Computed values

ordered Hf$_{0.25}$Ti$_{0.75}$ in P$\bar{6}$m2, constrained to the HfZr$_3$ lattice
functional: LDA
calculated bandgap: 0.00 eV

ordered Cd$_{0.75}$Hg$_{0.25}$S in P$\bar{4}$3m, constrained to the Cd$_3$HgSe$_4$ lattice
functional: PBEsol
calculated bandgap: 0.37 eV